Calculated properties

Q: What does HSE06 give for chlorine substituting for oxygen in amorphous gallium zinc oxide with Ga:Zn = 1:5 (remark: a learned potential made the glass; not checked against measurements)?
A: The standard deviation over sites of the Fermi level, counted upwards from the conduction band minimum, at which the ion takes two electrons and parts into a neutral O vacancy and a distant ion (charge +1) is 0.34 eV.